Simulation summary

Q: What does MS2 give for TiAuGa (F-43m)?
A: The ΔE_f is -0.43 eV atom⁻¹.

Task: estimate the optB86b-vdW result for V2Ru (P4/mmm, #123).
Answer: average volume per atom 13.2 Å^3/atom

Task: estimate the DFT (r2SCAN) result for AgIn (P-1) (remark: doubtful).
Answer: Fermi-surface average of v_F 10.11 10⁵ m/s

Task: estimate the r2SCAN+D3(BJ)-ATM result for brookite TiO2.
Answer: calculated direct band gap 2.736 eV
Measurements on it find a band gap of 3.3 eV (brookite).

Q: What does PET-OMAD-S (machine-learned potential) give for Cd3Ag3Al2 (P-62m, #189)?
A: The polycrystalline shear modulus in the Voigt-Reuss-Hill approximation is 17.33 GPa, the Young's modulus (Voigt–Reuss–Hill average) is 48.26 GPa, the c11 is 100.6 GPa, the c12 is 58.31 GPa, the c13 is 57.59 GPa and the c33 is 125.0 GPa.

Q: What does DFT (r2SCAN) give for MgMn2Au3 (P4/mmm) (remark: not the ground state)?
A: The ΔE_f is -0.41 eV atom⁻¹.

Q: What does DFT (r2SCAN) give for KBaSb (P6_3/mmc, #194)?
A: The B_0 is 23 GPa.

Q: What does SevenNet-0 (machine-learned potential) give for Sr2CaRuS6 (I4/m, #87)?
A: The average volume per atom is 22.6 Å^3/atom.

Task: estimate the PET-OMAD-S (machine-learned potential) result for Rb2ZnSnTe4 (I-42m).
Answer: B_0 18 GPa

Q: What does DFT (r2SCAN) give for TiIrP (F-43m, #216)?
A: The min. optical phonon freq. at Γ (imag. as negative) is 255.1 cm-1, the average κ_L at 300 K is 22.80 W/m-K and the lattice thermal conductivity (κ_xx + κ_yy + κ_zz)/3 at 300 K with one isotope per element is 23.39 W/m-K.

Task: estimate the PET-OMAD-S (machine-learned potential) result for CaZn5O6 (C222) (remark: without LO-TO splitting).
Answer: highest optical phonon frequency at Γ 532 cm-1

Q: What does DFT (LDA) give for PtAu (Pmmn, #59)?
A: The density of states within about 0.2 eV of the Fermi energy is 0.983 states/eV per atom, the Fermi-surface average of v_F is 3.717 10⁵ m/s and the total energy with respect to the CuPt structure type is 25.42 meV per atom.